First-principles data

Formula; Space group; System; Method; Distance from hafnium to the furthest atom in its first coordination sphere [angstrom]; Average strain perpendicular to the loading direction [%]
AlWTiHf2N5; Imm2; -2% uniaxial strain along [010]; r²SCAN; 2.309; 0.437
HfO2; Pbcn; +1.5% uniaxial strain along [001]; HSE06; 2.143; -0.408